When F8 Na2 Np1 [I4/mmm] is calculated with r2SCAN, the hole mass (in the ab plane) is 19 m_e.

When Fe1 Nb1 Ti3 [C2/m] is calculated with r2SCAN, the elastic constant (C46) is -12.1 GPa.

When PrB6 [Pm-3m] is calculated with r2SCAN (remark: metallic, and in good metals electrons carry most of the heat), the bulk over shear modulus is 1.46, the longitudinal sound speed is 8.50 km/s, the transverse sound speed is 5.08 km/s, the mean sound speed is 5.63 km/s, the Debye temperature is 774 K and the minimum lattice thermal conductivity is 2.2 W/(m K). Measurements on it find a Debye temperature of 780 K (diffraction, x-ray).

We ran r2SCAN on Mg1 Pd5 Zr4 [P4/mmm] and found that its nearest neighbours (Mg–Pd) is 2.81 Å and its nearest neighbours (Zr–Pd) is 2.84 Å.

When Au1 La1 Pt1 [Imm2] is calculated with r2SCAN, the mean interband ε2 from 800 to 2500 nm is 29.

We ran r²SCAN+U on Cs4Ni3F10 [Cmce] and found that its hole mass (along a) is 16 m_e.

We ran r2SCAN on Ag3 Ba2 O6 Sr1 [P4/mmm] and found that its electrons per atom (filled shells, Ag 4d) is 9.3, its band centre from the Fermi level (filled shells, Ag 4d) is -3.79 eV, its electrons per atom (filled shells, Ba 5p) is 5.9, its band centre from the Fermi level (filled shells, Ba 5p) is -11.41 eV, its electrons per atom (filled shells, O 2p) is 5.2 and its band centre from the Fermi level (filled shells, O 2p) is -2.14 eV.

We ran r2SCAN on Ag4 Al1 Zn3 [P4/mmm] and found that its density is 8.67 g/cm³.

When La2Pd6P [R-3m] is calculated with r2SCAN, the absorption of a small sphere in water (400 to 700 nm) is 15 μm²/μm³ and the absorption of a small sphere in water (700 to 1350 nm) is 7.4 μm²/μm³.

When ScPtCu4 [F-43m] is calculated with r2SCAN, the interband ε2 (0.5 eV) is 102, the interband ε2 (0.75 eV) is 67, the interband ε2 (1 eV) is 25, the interband ε2 (1.25 eV) is 10, the interband ε2 (1.5 eV) is 10 and the interband ε2 (2 eV) is 15.

When Ag1 La3 [P4/mmm] is calculated with r2SCAN, the field gradient Vzz (Ag) is -3.29 ×10²¹ V/m² and the field gradient's asymmetry (Ag) is 0.00.

When Ba1 Cr2 Hg1 O8 [R-3] is calculated with r2SCAN, the electrons per atom (filled shells, Ba 5p) is 5.9, the band centre from the valence band top (filled shells, Ba 5p) is -10.48 eV, the electrons per atom (filled shells, Hg 5d) is 9.8, the band centre from the valence band top (filled shells, Hg 5d) is -4.48 eV, the electrons per atom (filled shells, Cr 3d) is 3.9 and the band centre from the valence band top (filled shells, Cr 3d) is -3.74 eV.

We ran r²SCAN+rVV10 on La4 Pd1 Te3 [P2/c] and found that its states at Fermi level with spin-orbit coupling is 0.58 per eV per atom.

When SrCaAgAu [F-43m] is calculated with r2SCAN, the theoretical band gap is 0.0 eV.

We ran r2SCAN on Al2 Ca3 Ga3 [Cmcm] and found that its theoretical band gap is 0.0 eV.

We ran r²SCAN shifted to the HSE06 gap on Ruddlesden-Popper barium orthoplumbate and found that its theoretical onset above band gap is 0.70 eV, its onset of direct absorption at 10 per μm is 3.49 eV, its direct absorption at 589 nm is 0.00 per μm and its efficiency of an ideal solar cell 0.5 μm thick by direct absorption is 2.4 %.

When Br6 Pu1 Rb1 Sn1 [P312] is calculated with r²SCAN+U, the magnetisation is 0.16 T.

We ran r²SCAN+U+rVV10 on Br6 Cs2 Ti1 Tl1 [P-1] and found that its nearest neighbours (Ti–Br) is 2.59 Å, its nearest neighbours (Tl–Br) is 3.14 Å and its nearest neighbours (Cs–Br) is 3.66 Å.

When K1 Na1 Pb4 Rb2 [Cmcm] is calculated with r2SCAN, the volume is 41 Å³/atom.

We ran r2SCAN on Hf1 In3 Rh4 [I4/mmm] and found that its states at the Fermi level is 0.37 per eV per atom.

We ran r²SCAN+U+rVV10 on Ag1 Br6 Mo1 Na1 [P-31c] and found that its volume is 28 Å³/atom.

When Fe2ZnC [R3m] is calculated with r2SCAN, the log moment slope with log volume is 0.81 and the hydrostatic bulk modulus is 171 GPa.

When Na2 Pb1 Se1 Te1 [Cmcm] is calculated with r²SCAN+rVV10, the distance to the next valence band is 0.93 eV.

We ran r²SCAN+rVV10 on Br7 K3 Sn2 [I4/mmm] and found that its electron density of states mass is 0.83 m_e, its effective density of conduction states at 300 K is 1.9e+19 per cm³, its distance to the next conduction band is 0.00 eV, its hole mass is 0.14 m_e, its hole density of states mass is 0.43 m_e and its effective density of valence states at 300 K is 7e+18 per cm³.